DFT results

monoclinic Li3NiIr5Zn in Cm, monoclinic was studied in DFT-PBEsol, where its bulk modulus B equals 193 GPa.